{"compound": "monoclinic Sb2STe2", "space_group": "P2/m, no. 10", "method": "rev-vdW-DF2", "enthalpy of formation [eV/atom]": -0.17}
{"compound": "Ag4InGa", "space_group": "Cmcm", "system": "-1% biaxial strain in the (100) plane", "method": "DFT-r2SCAN", "DOS near E_F (about ±0.4 eV) [states/eV per atom]": 0.220, "E_strain [meV per atom]": 1.883, "mean in-plane stress σ_∥ (positive = tensile) [GPa]": -1.762}